DFT results

## lanthanum cobalt nitride La₂CoN₃ [#71]
MACE-MPA-0 (machine-learned potential) results
energy of formation: -1.01 eV per atom

## Fe₃As₂O₈ [#2], ε_biax = +2% in the (001) plane
r2SCAN meta-GGA results
net moment: 0.92 μB per atom